A silver-for-indium substitution in D019 InTi3 (1 in 6) was studied in GGA-PBEsol, where its substitution energy equals 1.16 eV.
orthorhombic CaIrO3 (calcium iridate) (Cmcm) was studied in GGA-PBE, where its density of electronic states g(E) within roughly 0.4 eV on either side of the Fermi level equals 0.478 states/eV per atom and its spin polarisation near the Fermi level equals -10.17 %.